Simulation summary

formula, symmetry, theory, theoretical density [g/cc], energy relative to the most stable decomposition products [meV/atom], cohesion energy [eV atom⁻¹]
potassium ferrite, "I4̄2d, no. 122", DFT-PBE, 3.27, -106, 4.53
SrCaI4, Imma, r²SCAN+rVV10, 3.98, 17, 3.54